Computed values

* otherwise clean Si(001)-2×1, with its top layer of Ge, band of the rock of SiH2 bonded to two Ge (one mode per cell) at the reacting site before the step SiH2* → SiH* + H* (bridging neighbouring atoms of two dimers in one row (Ge and Ge)), 2.4 nm² cell: rev-vdW-DF2 harmonic vibrational wavenumber ν̃ 372 cm^-1
* β-Si₃N₄(0001) surface terminated with 6.0 NH₂ and 6.0 NH per nm², band of the scissor of CH2 bonded to two C (one mode per cell) at the reacting site after the step N-H* + Ru(EtCp)(dmpd) → N-Ru(EtCp)* + Hdmpd (dmpd = 2,4-dimethylpentadienyl), 1.5 nm² cell: r²SCAN+rVV10 (remark: such values missed their lab check in r2SCAN+rVV10; the product may have lower forms) harmonic vibrational wavenumber ν̃ 1456 cm^-1
* α-cristobalite SiO₂(101) surface with 4.9 single silanol groups per nm², band of the rock of CH3 bonded to N (mixed with the antisymmetric deformation of CH3 bonded to N; the highest in wavenumber of 3 such; 3 modes per cell) at the reacting site after the step La-O-H* + Hf(NMe2)4 → La-O-Hf(NMe2)3* + HNMe2 (earlier: LaCp3 binds at O-H and loses Cp as CpH, then H2O replaces the grafted group's Cp with OH, releasing CpH (twice)), 1.6 nm² cell: rev-vdW-DF2 (remark: such values missed their lab check in r2SCAN+rVV10; other bonds also changed, which the equation doesn't show; the product may have lower forms) intensity-weighted band centre (harmonic) 1235 cm^-1
* bare molybdenum (110) substrate, band of the antisymmetric deformation of CH3 bonded to N (2 modes per cell) at the reacting site after the step NMe2* → MeN=CH2* + H* (earlier: NMe2 is adsorbed alone), 1.1 nm² cell: r²SCAN+rVV10 (remark: such values missed their lab check in r2SCAN+rVV10; the product may have lower forms) intensity-weighted band centre (harmonic) 1466 cm^-1, harmonic freq. (deuterated, H → D) 1057 cm^-1
* MgO (space group Fm-3m), B on Mg's site next to a vacancy of Mg, charge -1, Cs symmetry, local vibrational mode: the 3rd highest of 4, mainly a stretch of O-B: HSE06 at r²SCAN's lattice (remark: its lab check passed, but had no case like this) ω_harm 850 cm^-1
* hexagonal GaN, In–Si defect pair (In_Ga–Si_Ga), charge +1, C1 symmetry, local vibrational mode: the highest of 7, mainly a stretch of N-Si: RPBE at r²SCAN's lattice ω_harm 806 cm^-1
* 4H-SiC (space group P63mc), Al on Si's site next to interstitial C, 4H polytype, charge +3, Cs symmetry, local vibrational mode: the 3rd highest of 7 found about its light atoms: RPBE at r²SCAN's lattice (remark: further local modes may be missing; may lie within the host's longitudinal optical band) ω_harm 972 cm^-1
* diamond-cubic Ge (space group Fd-3m), P on Ge's site next to Si on Ge's site, at the measured lattice, charge +1, C3v symmetry, local vibrational mode: the 2nd highest of 3, 2-fold degenerate: r²SCAN ω_harm 384 cm^-1, ω_harm (64-site cell, 1 k-point) 388 cm^-1, harmonic frequency with the defect's ²⁸Si replaced by ³⁰Si 375 cm^-1
* hydroxylated (0001) surface of α-Al₂O₃ at a bridging OH coverage of 15.3 nm⁻², band of the O-H stretch of weakly hydrogen-bonded OH bonded to two Al (2 modes per cell) at the reacting site before the step O-H* + (O)2MoF4* → (O)3MoF3* + HF (earlier: MoF6 binds at O-H and loses F as HF, then the grafted group loses F as HF to another O-H), 1.4 nm² cell: r²SCAN+rVV10 (remark: such values missed their lab check in r2SCAN+rVV10) intensity-weighted band centre (harmonic) 3797 cm^-1, harmonic freq. (deuterated, H → D) 2764 cm^-1
* zinc-blende GaAs (space group F-43m), As on Ga's site next to B on Ga's site, charge +2, Cs symmetry, local vibrational mode: the 2nd highest of 3: RPBE at r²SCAN's lattice ω_harm (64-site cell, 1 k-point) 525 cm^-1
* amorphous InGaZnO4 with 6.9 OH per nm², band of the bend of OH bonded to Ga and W (the 3rd highest in wavenumber of 3 such; one mode per cell) at the reacting site after the step O-WF5* + H2O → O-WF4(OH)* + HF (earlier: WF6 binds at O-H and loses F as HF), 1.2 nm² cell: rev-vdW-DF2 (remark: such values missed their lab check in r2SCAN+rVV10; one small patch, and a learned potential made the glass; the product may have lower forms) harmonic vibrational wavenumber ν̃ 488 cm^-1
* zircon-type ZrSiO₄, P–vacancy defect pair (P_Si–V_Si), charge 0, Cs symmetry, local vibrational mode: the 2nd highest of 2: PBEsol at r²SCAN's lattice (remark: its lab check passed, but had no case like this; may lie within the host's longitudinal optical band) ω_harm 1096 cm^-1
* bare rhodium (111) substrate, band of the antisymmetric Rh-O stretch of O bonded to C and three Rh (mixed with the skeletal bend at Rh bonded to O and 9 Rh; the lower in wavenumber of 2 such; one mode per cell) at the reacting site before the step OMe* + H* → MeOH (earlier: MeOH dissociates at a bond to H), 1.0 nm² cell: GGA-PBEsol (remark: such values missed their lab check in r2SCAN+rVV10) harmonic vibrational wavenumber ν̃ 316 cm^-1
* hydroxylated (1̄11) face of monoclinic-phase HfO₂ with singly coordinated OH at 2.3 nm⁻² and bridging OH at 2.3 nm⁻², band of the skeletal bend at CH bonded to two C and Hf (the lower in wavenumber of 2 such; 4 modes per cell) at the reacting site after the step O-H* + HfCp2Cl2 → O-Hf(C5H5)2Cl* + HCl, 1.3 nm² cell: rev-vdW-DF2 (remark: such values missed their lab check in r2SCAN+rVV10; the product may have lower forms) intensity-weighted band centre (harmonic) 600 cm^-1
* bare ruthenium (0001) substrate, band of the bend of CH bonded to two C and Ru (mixed with the C-C stretch of CH bonded to two C and Ru; the 4th highest in wavenumber of 7 such; one mode per cell) at the reacting site after the step C5H5* → C5H4* + H* (earlier: Cp is adsorbed alone), 1.0 nm² cell: GGA-PBEsol (remark: such values missed their lab check in r2SCAN+rVV10; the product may have lower forms) harmonic vibrational wavenumber ν̃ 937 cm^-1
* monoclinic ZrO₂, La–Si defect pair (La_Zr–Si_Zr), charge -1, C1 symmetry, local vibrational mode: the 3rd highest of 3: r²SCAN (remark: its lab check passed, but had no case like this; may lie within the host's longitudinal optical band) ω_harm 828 cm^-1, harmonic frequency with the defect's ²⁸Si replaced by ³⁰Si 820 cm^-1
* hydroxyl-terminated hexagonal La₂O₃(0001) with a surface OH density of 10.0 nm⁻², band of the symmetric Hf-O stretch of O bonded to Hf and three La (mixed with the La-O stretch of O bonded to Hf and three La; one mode per cell) at the reacting site after the step O-H* + O-HfCl3* → (O)2HfCl2* + HCl (earlier: HfCl4 binds at O-H and loses Cl as HCl), 1.2 nm² cell: rev-vdW-DF2 (remark: such values missed their lab check in r2SCAN+rVV10; one of several forms of this termination; the product may have lower forms) harmonic vibrational wavenumber ν̃ 655 cm^-1
* w-AlN, Si–vacancy defect pair (Si_Al–V_Al), charge 0, C1 symmetry, local vibrational mode: the only one, mainly a stretch of N-Si: r²SCAN ω_harm 970 cm^-1, harmonic frequency with the defect's ²⁸Si replaced by ³⁰Si 963 cm^-1, harmonic frequency ω with nitrogen-15 substituted for one nitrogen-14 atom at a distance of 1.69 Å from the defect's silicon 948 cm^-1
* β-Ga₂O₃, Be–C defect pair (Be_Ga–C_O), charge +1, at a 4-fold site of Ga, 4-fold site of Ga and a 3-fold site of O, C1 symmetry, local vibrational mode: the highest of 3, mainly a stretch of O-C: RPBE at r²SCAN's lattice (remark: its lab check passed, but had no case like this) ω_harm 1406 cm^-1
* (2×2)-O/Ir(111), 0.25 ML in fcc hollow sites, band of the C-H stretch of CH bonded to two C and Ru (the lower in wavenumber of 2 such; one mode per cell) at the reacting site after the step RuCp2 → C10H9Ru* + H* (RuCp2 dissociates at a C-H bond of a ring), 1.0 nm² cell: rev-vdW-DF2 (remark: such values missed their lab check in r2SCAN+rVV10; the product may have lower forms) harmonic vibrational wavenumber ν̃ 3037 cm^-1